Simulation summary

1. C diffusion along the coincidence interface of Cu(111) with W(110), 10:8 surface cells in registry, relative rotation 5.3°, tungsten strained by -0.3% and -2.3%: PBEsol (remark: the same calculation in r2SCAN missed its lab check; an idealized interface) energy of the substitutional C above the most stable state of C there 0.87 eV, energy of the interstitial C above the most stable state of C there 0.00 eV
2. C diffusion along the coincidence interface of Rh(111) with Ti(0001), matched at 16:13 surface cells, rotated by 13.9°, Ti strained by 1.6% and 1.6%: PBEsol (remark: the same calculation in r2SCAN missed its lab check; an idealized interface; metastable, as the host can rebuild around the defect) energy of the substitutional C above the most stable state of C there 1.47 eV
3. C diffusion along the coincidence interface of Ru(0001) with Ti-terminated TiN(111), matched at 16:13 surface cells, rotated by 13.9°, TiN strained by 0.3% and 0.3%: RPBE (remark: the same calculation in r2SCAN missed its lab check; an idealized interface) energy of the substitutional C above the most stable state of C there 1.62 eV, energy of the interstitial C above the most stable state of C there 0.00 eV
4. C diffusion along the coincidence interface of Ru(0001) with β-Si3N4(0001), matched at 25:3 surface cells, rotated by 30°, Si3N4 strained by 2.6% and 2.6%: RPBE (remark: the same calculation in r2SCAN missed its lab check; an idealized interface) energy of the substitutional C above the most stable state of C there 1.35 eV, energy of the interstitial C above the most stable state of C there 0.00 eV
5. C diffusion in the Σ9 symmetric tilt grain boundary of fcc Ag with (221) boundary plane and [1-10] tilt axis: r²SCAN (remark: this method missed its lab check) energy of the substitutional C above the most stable state of C there 0.49 eV, energy of the interstitial C above the most stable state of C there 0.00 eV
6. C diffusion along the Σ5 (310)[001] symmetric tilt grain boundary in fcc Ir: RPBE (remark: the same calculation in r2SCAN missed its lab check) energy of the substitutional C above the most stable state of C there 1.04 eV, energy of the interstitial C above the most stable state of C there 0.00 eV